When the (110) surface plane of ordered ZnSe₀.₅Te₀.₅ (#122) (t_film = 14.5 Å) is calculated with N12-SX (remark: doubtful: it includes the strain energy of another functional's geometry), the surface formation energy is 0.29 J m-2.
When the (112̄0) surface plane of Ti₄Ru (#166) (t_film = 4.4 Å) is calculated with DFT-HSE06, the density of states within about 0.2 eV of the Fermi energy is 1.045 states/eV per atom.